Simulation summary

| Crystal | Space group | Case | Functional | Remark | Result |
|---|---|---|---|---|---|
| Ti9O2N4 | P-3c1, no. 165 | - | r2SCAN | - | magnetic moment 0.0 μB/atom |
| Rb2Pb(SeO3)2 | R-3m, no. 166 | (01-15) surface plane | r2SCAN+rVV10 | - | ionization potential 5.4 eV |
| Sr2FeH6 | Fm-3m, no. 225 | - | r2SCANh | - | calculated least direct gap 3.16 eV; density 3.90 g/cm³; energy above competing phases -134 meV/atom |
| CuBeGaSe3 | Cm, no. 8 | - | HSE06 | - | calculated band gap 1.8 eV |
| sulvanite-type Cu3NbTe4 | - | - | an optimally tuned hybrid with spin-orbit coupling | - | calculated band gap 1.5 eV |
| SrTiN2 | P4/nmm, no. 129 | - | r2SCAN | - | bulk modulus 131 GPa |
| Nb3GaSi | Cmmm, no. 65 | - | r2SCAN | - | formation energy -0.6 eV/atom |
| Na2PtS2 | Cmc21, no. 36 | - | AMSET (on r2SCAN's bands) | - | mobility of electrons in the cell 15.8 cm²/(V s); mobility of holes in the cell 3.6 cm²/(V s) |
| Mg2Si5N8 | Cc, no. 9 | - | HSE06 | - | calculated band gap 4.7 eV |
| TaMn | Pm-3m | - | r2SCAN | - | density 13.87 g/cm³; energy above competing phases -50 meV/atom; cohesive energy 5.72 eV/atom; states at Fermi level 0.22 per eV per atom |
| Pb7Bi4Se13 | C2/m, no. 12 | (11-1) surface plane | r2SCAN+rVV10 | - | surface energy 0.5 J/m2 |
| SrCu2O2 | I41/amd, no. 141 | - | r2SCAN | - | bulk modulus 83 GPa |
| NaFe6Ge6 | Immm, no. 71 | - | r2SCAN | - | formation energy -0.1 eV/atom |
| CuAlSnSe4 | I-4, no. 82 | - | r2SCAN | - | volume 25 Å³/atom |
| CuNi3O4 | Cmmm | (010) surface | r2SCAN+U | - | surface energy 0.9 J/m2 |
| Rb3Te2S | P-62m, no. 189 | - | r2SCAN+rVV10 | - | calculated band gap 0.7 eV |
| YNiSn | Pnma, no. 62 | - | r2SCAN | - | magnetic moment 0.0 μB/atom |
| Ni4TiGeO8 | F-43m, no. 216 | - | HSE06 | - | Young's modulus in HSE06 218 GPa; shear modulus 82.7 GPa; bulk modulus 200 GPa; shear modulus of the softest plane and direction 73.5 GPa |
| NaInS2 | R-3m, no. 166 | - | HSE06 | - | calculated least direct gap 3.02 eV |
| chalcopyrite AgInS2 | I-42d | - | the RPA on formation and cohesion (on r2SCAN's orbitals) | from fcc In | formation energy by the RPA -0.54 eV per atom |
| Hf2Ga | I4/mcm | (321) surface | r2SCAN | - | surface energy 2.1 J/m2 |
| CuFeO3 | R-3 | - | r2SCAN+U | - | shear modulus 92 GPa; Young's modulus 241 GPa |
| ScCo3SiC | P6/mmm | - | r2SCAN | - | shear modulus 122.3 GPa; Young's modulus 311 GPa |
| Fe14CoSi | Cmmm, no. 65 | (010) surface plane | r2SCAN | - | surface energy 2.5 J/m2 |